Computed values

| compound | symmetry | method | E_surf [J m-2] |
|---|---|---|---|
| (013)-oriented CdSe4Y2 surface | Imma | r2SCAN+rVV10 | 0.6 |